monoclinic La$_5$B$_2$N$_6$ in C2/m by r2SCAN → plasma energy ħω_p (r2SCAN) 1.91 eV, 300 K resistivity of 8-nm-wide square nanowires calculated with the r²SCAN functional 65.0 μΩ cm, phonon-limited resistivity at 77 K from the Ziman formula (r2SCAN) 5.83 μΩ cm, Drude mean free time of electrons at 300 K from the r2SCAN functional 23.7 fs, temperature coefficient of the phonon-limited resistivity at 300 K in r2SCAN 0.434 % per K, ρ$_{max}$/ρ$_{min}$ over crystal directions 6.87
Gd3CuO6 in P-1, temperature: 300 by r2SCAN+U (remark: without scattering by spins) → largest eigenvalue of κ$_{lat}$ (r2SCAN+U, phonon BTE, T = 300 K) 4.05 W/m·K, average κ$_L$ at 300 K without isotope scattering (r2SCAN+U, phonon BTE) 3.66 W/m·K, BTE-calculated LTC along the a axis at 300 K using r2SCAN+U 4.03 W/m·K, b-axis κ$_L$ at 300 K from the phonon BTE with r2SCAN+U 3.84 W/m·K, c-axis lattice thermal conductivity at 300 K from the Boltzmann transport equation with r2SCAN+U 3.18 W/m·K
orthorhombic V$_3$Cr$_2$B$_6$ in Cmmm, (151) slab, treated as non-magnetic by r2SCAN → surface energy 3.2 J m-2
tetragonal CuCd$_2$AlTe$_4$ in I$\bar{4}$2m, temperature: 300, grain: 50, mass of: Cd, mass: 200.6 by Boltzmann equation in r2SCAN+rVV10, with Cd's mass set to 200.6 → relative coherence contribution to the lattice thermal conductivity at 300 K (BTE, r2SCAN, one element's mass changed) 1.92 %, four-phonon contribution to the total scattering rate of heat-carrying phonons at 300 K with one element's mass modified (BTE, r2SCAN) 18.4 %, mean free path above which phonons carry half of the heat at 300 K (Boltzmann transport equation, r²SCAN, altered mass for one element) 122.0 nm, BTE-calculated LTC along the a axis at 300 K using r2SCAN with one element assigned a different mass 3.99 W/m·K, phonon thermal conductivity along the b axis at T = 300 K from r²SCAN Boltzmann transport calculations with the mass of one atomic species modified 3.99 W/m·K, κ$_{ph}$ ∥ c (300 K, phonon BTE, DFT-r2SCAN, modified mass for one element) 2.97 W/m·K
Sr3(BO3)As in P63/mmc, (10-12) surface by r2SCAN+rVV10 → ionization potential 2.3 eV
cubic Cs$_2$HgSbBr$_6$ in Fm$\bar{3}$m, (211) slab by r2SCAN+rVV10 → electron work function 4.6 eV
cubic Ba$_2$NiWO$_6$ in Fm$\bar{3}$m by r2SCAN+U with the gap of HSE06, with independent particles → film k at 248 nm 0.35, n$_{film}$(248 nm) 3.16
CaMn2O4 in Pbcn by r2SCAN+U → ΔH$_f$ -2.4 eV per atom
hexagonal Sr$_3$IrN$_3$ in P6$_3$/m by r2SCAN → magnetic moment per atom 0.1 μB per atom
orthorhombic Zr$_4$InC$_2$ in Cmcm by r2SCAN → mass density 6.86 g/cm^3, energy relative to the most stable decomposition products 90 meV per atom, energy of cohesion 6.48 eV per atom, total DOS at the Fermi energy 0.45 per eV per atom
cubic HgCd$_3$Te$_4$ in P$\bar{4}$3m by Boltzmann equation in r2SCAN+rVV10 → r2SCAN BTE coherent share of κ$_{lat}$ at 300 K 7.85 %, max/min LTC anisotropy at 300 K (DFT-r2SCAN + BTE) 1.00, worst-direction phonon thermal conductivity k$_{ph}$ at 300 K (Boltzmann transport, r2SCAN) 1.24 W/m·K, average phonon linewidth-to-frequency ratio at 300 K from the Boltzmann transport equation with r2SCAN 4.12 %, direction-averaged lattice contribution to the thermal conductivity at 300 K from Boltzmann transport theory at the r2SCAN level 1.24 W/m·K
monoclinic Ag$_2$SiF$_6$ in C2/m by r2SCAN → average volume per atom 13 Å3/atom
orthorhombic LiSi$_2$P$_3$ in Cmc2$_1$ by HSE06 → theoretical bandgap energy 2.2 eV
hexagonal ZnWN$_2$ in P6$_3$mc by r2SCANh → average volume per atom 10 Å3/atom
trigonal Mo$_2$C in P$\bar{3}$1m, (10$\bar{1}$1) slab by r2SCAN → surface energy 2.8 J m-2
Ca3Ti5O12 in R-3c by r2SCAN+U (remark: the magnetic order is undecided) → magnetic moment per atom 0.0 μB per atom
monoclinic In$_2$TeSe$_4$ in C2/m by r2SCAN+rVV10 → mass density 5.57 g/cm^3, energy relative to the most stable decomposition products 16 meV per atom, energy of cohesion 3.13 eV per atom
tetragonal BaInAs in P4/nmm by r2SCAN+rVV10 → ΔH$_f$ -0.9 eV per atom
triclinic Ba$_2$La$_2$MgTi$_3$O$_{12}$ in P1, temperature: 300 by HSE06 → κ$_L$ along c at 300 K (HSE06, phonon BTE) 1.85 W/m·K
orthorhombic TcAl$_3$ in Immm by r2SCAN+rVV10 → mass density 5.15 g/cm^3, energy relative to the most stable decomposition products 108 meV per atom, energy of cohesion 4.83 eV per atom, total DOS at the Fermi energy 0.38 per eV per atom
Cs3P7 in P41 by HSE06 → theoretical minimum direct band gap 3.14 eV
triclinic Li$_2$ZnNb$_4$O$_{12}$ in P1 by r2SCAN → ΔH$_f$ -2.7 eV per atom
tetragonal Sc$_5$Mg$_4$ in I4/mmm by r2SCAN → incompressibility 48 GPa
trigonal BaLaPd$_2$As$_2$ in P$\bar{3}$m1 by r2SCAN → ΔH$_f$ -1.3 eV per atom